Calculated properties

Task: estimate the PBEsol on HSE06 geometries result for a pair made of Al substituting for Si and Al substituting for Si (AlSi–AlSi) in sinoite (Si2N2O) (q = +1, S = 3/2, approximately C1 symmetry) (remark: not a gapped ground state in this method).
Answer: total aluminum spin population 0.00 electrons, total nitrogen spin population 2.62 electrons, total oxygen spin population 0.37 electrons and total silicon spin population 0.01 electrons

Task: estimate the r²SCAN on HSE06 geometries result for a pair made of Al substituting for Zr and Si substituting for Zr (AlZr–SiZr) in monoclinic ZrO2 (P21/c, #14) (q = 0, S = 1/2, approximately C1 symmetry) (remark: a lower, rearranged state exists).
Answer: total aluminum spin population 0.00 electrons, total oxygen spin population 1.02 electrons, total silicon spin population -0.01 electrons and total zirconium spin population -0.02 electrons

Task: estimate the DD-PBE0 on HSE06 geometries result for K substituting for Al (KAl) in wurtzite AlN (P63mc, #186) (charge state +1, total spin 3/2, approximate point group C3v) (remark: a state with opposed spins is lower; the ground state is unsure).
Answer: total aluminum spin population 0.01 electrons, total potassium spin population 0.13 electrons and total nitrogen spin population 2.86 electrons

Q: What does HSE06 give for Rh substituting for Al (RhAl) in α-Al2O3 (R-3c, #167) (charge state +2, total spin 1, approximate point group C1)?
A: The total aluminum spin population is 0.02 electrons, the total oxygen spin population is 0.84 electrons and the total rhodium spin population is 1.14 electrons.